Crystal, Symmetry, Case, Method, Remark, ⁹¹Zr anisotropic hyperfine coupling constant b (A∥ = a + 2b) [MHz]
monoclinic ZrO2, P2_1/c, "fluorine at the oxygen position complexed with fluorine at the oxygen position (FO–FO), charge +1, spin 1/2, on the O site with 3 Zr at a mean 2.09 Å and the O site with 3 Zr at a mean 2.09 Å, about C1 symmetry, nucleus: Zr with 7 O at 2.07 to 2.27 Å, 3.28 Å from the atom with the most spin", hybrid DFT (HSE06), "hardly checked against measurements for such a metal; the orbital term is left out, and may be large; the isotropic part lacks core polarization", -4.33
HfZrO4, Pc, "Al on Hf's site next to C on O's site, polar orthorhombic phase, Hf and Zr in alternate (001) planes, charge 0, spin 1/2, on the O site with 2 Hf and 1 Zr at a mean 2.11 Å, about C1 symmetry, nucleus: Zr with 7 O at 2.03 to 2.78 Å and 1 C at 2.31 Å, 2.31 Å from the atom with the most spin", r²SCAN on HSE06 geometries, the isotropic part lacks core polarization; in a test radical the isotropic part was over 25% off the all-electron value, -0.66
hexagonal La2O3, -, "zirconium at the lanthanum position complexed with nitrogen at the oxygen position (ZrLa–NO), charge +3, spin 1/2, on the O site with 4 La at a mean 2.39 Å, about C1 symmetry, nucleus: Zr with 5 O at 2.08 to 2.17 Å and 1 N at 2.25 Å, part of the defect, 2.25 Å from the atom with the most spin", r²SCAN on HSE06 geometries, the isotropic part lacks core polarization; in a test radical the isotropic part was over 25% off the all-electron value, -1.73
cubic Y2O3, -, "zirconium at the yttrium position complexed with calcium at the yttrium position (ZrY–CaY), charge +1, spin 1/2, on the Y site with 6 O at a mean 2.28 Å and the Y site with 6 O at a mean 2.28 Å, about C1 symmetry, nucleus: Zr with 6 O at 2.07 to 2.22 Å, part of the defect, 5.59 Å from the atom with the most spin", r²SCAN on HSE06 geometries, the isotropic part lacks core polarization; in a test radical the isotropic part was over 25% off the all-electron value, -0.03
zircon-type ZrSiO4, -, "missing oxygen atom complexed with fluorine at the oxygen position (VO–FO), charge -2, spin 1/2, about Cs symmetry, nucleus: Zr with 7 O at 2.23 to 2.79 Å and 1 Si at 2.52 Å, with the most spin", r²SCAN on HSE06 geometries, "hardly checked against measurements for such a metal; the orbital term is left out, and may be large; the isotropic part lacks core polarization; in a test radical the isotropic part was over 25% off the all-electron value", 14.6
corundum (Al2O3), -, "zirconium at the aluminum position complexed with hafnium at the aluminum position (ZrAl–HfAl), charge -1, spin 1/2, about C1 symmetry, nucleus: Zr with 6 O at 2.08 to 2.23 Å, part of the defect and with the most spin", PBEsol on HSE06 geometries, "hardly checked against measurements for such a metal; the orbital term is left out, and may be large; the isotropic part lacks core polarization", 13.3
m-HfO2, -, "missing oxygen atom complexed with zirconium at the hafnium position (VO–ZrHf), charge -1, spin 1/2, on the O site with 4 Hf at a mean 2.20 Å, about C1 symmetry, nucleus: Zr with 6 O at 2.12 to 2.28 Å, part of the defect and with the most spin", PBEsol on HSE06 geometries, "hardly checked against measurements for such a metal; the orbital term is left out, and may be large; the isotropic part lacks core polarization", -10.4
α-quartz SiO2, -, "zirconium at the silicon position complexed with hafnium at the silicon position (ZrSi–HfSi), charge -1, spin 1/2, about C1 symmetry, nucleus: Zr with 4 O at 1.97 to 2.00 Å, part of the defect and with the most spin", PBEsol on HSE06 geometries, "hardly checked against measurements for such a metal; a lower, rearranged state exists; the orbital term is left out, and may be large; the isotropic part lacks core polarization", -13.5